formula & case & method & remark & result \\
\hline
the aqueous equilibrium [Ba(H2O)9]²⁺ + NO3⁻ ⇌ [Ba(NO3)(H2O)8]⁺ + H2O & ligand, in any protonation state: nitrate & ωB97M-V/SMD//B3LYP-D4 with no outer waters & this method missed its lab check; the method's mean absolute error on like measurements is 8.1 log units & log K for binding at 25 °C -0.3; ΔG° of reaction at 25 °C 1.7 kJ mol⁻¹ \\
the aqueous equilibrium [Mn(H2O)6]²⁺ + HO2⁻ ⇌ [Mn(HO2)(H2O)5]⁺ + H2O & ligand, in any protonation state: peroxide & r2SCAN-D4/SMD//B3LYP-D4 with 12 explicit outer waters & the same calculation in ωB97M-V/SMD missed its lab check; the method's mean absolute error on like measurements is 1.9 log units & log K for binding at 25 °C 3.1 \\
aqueous ligand substitution [Ga(H$_{2}$O)$_{6}$]³⁺ + C$_{2}$H$_{6}$O$_{2}$ → [Ga(C$_{2}$H$_{6}$O$_{2}$)(H$_{2}$O)$_{4}$]³⁺ + 2 H$_{2}$O & ligand, in any protonation state: ethylene glycol & ωB97M-V/SMD//B3LYP-D4 with 12 explicit outer waters & this method missed its lab check; the method's mean absolute error on like measurements is 1.8 log units & log K for binding at 25 °C -1.0; ΔG° of reaction at 25 °C 5.5 kJ mol⁻¹ \\
aqueous binding of SO$_{4}$²⁻ to [Pb(H$_{2}$O)$_{6}$]²⁺ yielding [Pb(SO$_{4}$)(H$_{2}$O)$_{3}$] + 3 H$_{2}$O & ligand, in any protonation state: sulfate & ωB97M-V/SMD//B3LYP-D4 with 12 explicit outer waters & this method missed its lab check; the method's mean absolute error on like measurements is 1.8 log units & log K for binding at 25 °C 3.0; ΔG° of reaction at 25 °C -17.3 kJ mol⁻¹ \\
aqueous-phase ligand substitution [Sn(H$_{2}$O)$_{5}$]²⁺ + C$_{2}$H$_{4}$NO$_{2}$⁻ → [Sn(C$_{2}$H$_{4}$NO$_{2}$)(H$_{2}$O)$_{2}$]⁺ + 3 H$_{2}$O & ligand, in any protonation state: glycinate & ωB97M-V/SMD//B3LYP-D4 with no outer waters & this method missed its lab check; the method's mean absolute error on like measurements is 8.1 log units & log K for binding at 25 °C 17.5; ΔG° of reaction at 25 °C -99.8 kJ mol⁻¹ \\
displacement of H2O from neutral [PtCl4(H2O)2] by Cl⁻ in water to give the [PtCl5(H2O)]⁻ anion & - & DLPNO-CCSD(T)/CBS//B3LYP-D4 plus ωB97M-V/SMD solvation with no outer waters & the same calculation in ωB97M-V/SMD missed its lab check; the method's mean absolute error on like measurements is 9.5 log units & log K for binding at 25 °C 14.1 \\
the aqueous equilibrium [MnCl3(H2O)2]⁻ + Cl⁻ ⇌ [MnCl4]²⁻ + 2 H2O & - & ωB97M-V/C-PCM//B3LYP-D4 with no outer waters & the same calculation in ωB97M-V/SMD missed its lab check & log K for binding at 25 °C 3.3 \\
aqueous-phase ligand substitution [Cu(H$_{2}$O)$_{6}$]²⁺ + C$_{3}$H$_{6}$NO$_{3}$⁻ → [Cu(C$_{3}$H$_{6}$NO$_{3}$)(H$_{2}$O)$_{4}$]⁺ + 2 H$_{2}$O & ligand, in any protonation state: L-serinate & r2SCAN-D4/SMD//B3LYP-D4 with 12 explicit outer waters & the same calculation in ωB97M-V/SMD missed its lab check; the method's mean absolute error on like measurements is 1.9 log units & log K for binding at 25 °C 11.2 \\
SO$_{4}$²⁻ binding to [Co(H$_{2}$O)$_{6}$]³⁺ in water to give [Co(SO$_{4}$)(H$_{2}$O)$_{5}$]⁺ with release of H$_{2}$O & ligand, in any protonation state: sulfate & r2SCAN-D4/SMD//B3LYP-D4 with no outer waters & the same calculation in ωB97M-V/SMD missed its lab check; the method's mean absolute error on like measurements is 8.8 log units & log K for binding at 25 °C 23.0 \\
[Ru(H$_{2}$O)$_{6}$]²⁺ + NH$_{2}$OH ⇌ [Ru(NH$_{2}$OH)(H$_{2}$O)$_{5}$]²⁺ + H$_{2}$O in water & ligand, in any protonation state: hydroxylamine & PBE0-D3(BJ)/SMD//B3LYP-D4 with 12 explicit outer waters & the same calculation in ωB97M-V/SMD missed its lab check; the method's mean absolute error on like measurements is 2.2 log units; a structure keeps a stray imaginary mode & log K for binding at 25 °C 10.9 \\
Cl⁻ coordination to aqueous [PtCl5(H2O)]⁻ that releases H2O and forms [PtCl6]²⁻ & - & ωB97M-V/SMD//B3LYP-D4 with 12 explicit outer waters & this method missed its lab check; the method's mean absolute error on like measurements is 1.8 log units & log K for binding at 25 °C 0.4; ΔG° of reaction at 25 °C -2.1 kJ mol⁻¹ \\
[MnCl$_{2}$(H$_{2}$O)$_{4}$](aq) + Cl⁻(aq) ⇌ [MnCl$_{3}$(H$_{2}$O)$_{2}$]⁻(aq) + 2 H$_{2}$O & - & ωB97M-V/C-PCM//B3LYP-D4 with no outer waters & the same calculation in ωB97M-V/SMD missed its lab check & log K for binding at 25 °C 3.0 \\
aqueous complex formation ([Zn(H$_{2}$O)$_{6}$]^2+ + C$_{2}$H$_{3}$N$_{4}$^- = [Zn(C$_{2}$H$_{3}$N$_{4}$)(H$_{2}$O)$_{5}$]^+ + H$_{2}$O) & ligand, in any protonation state: 3-amino-1,2,4-triazole & r2SCAN-D4/SMD//B3LYP-D4 with no outer waters & the same calculation in ωB97M-V/SMD missed its lab check; the method's mean absolute error on like measurements is 8.8 log units & log K for binding at 25 °C 9.3 \\
the aqueous equilibrium [Zn(H2O)6]²⁺ + C2H2O2S²⁻ ⇌ [Zn(C2H2O2S)(H2O)4] + 2 H2O & ligand, in any protonation state: thioglycolate & ωB97M-V/SMD//B3LYP-D4 with no outer waters & this method missed its lab check; the method's mean absolute error on like measurements is 8.1 log units & log K for binding at 25 °C 22.5; ΔG° of reaction at 25 °C -128.5 kJ mol⁻¹ \\
formation of [Ga(HS)(H$_{2}$O)$_{5}$]²⁺ from [Ga(H$_{2}$O)$_{6}$]³⁺ and HS⁻ in aqueous solution with release of H$_{2}$O & ligand, in any protonation state: sulfide & r2SCAN-D4/SMD//B3LYP-D4 with 12 explicit outer waters & the same calculation in ωB97M-V/SMD missed its lab check; the method's mean absolute error on like measurements is 1.9 log units & log K for binding at 25 °C 4.5 \\
the aqueous equilibrium [Cd(H2O)7]²⁺ + C3H4N2 ⇌ [Cd(C3H4N2)(H2O)5]²⁺ + 2 H2O & ligand, in any protonation state: pyrazole & PBE0-D3(BJ)/SMD//B3LYP-D4 with 12 explicit outer waters & the same calculation in ωB97M-V/SMD missed its lab check; the method's mean absolute error on like measurements is 2.2 log units & log K for binding at 25 °C 5.5 \\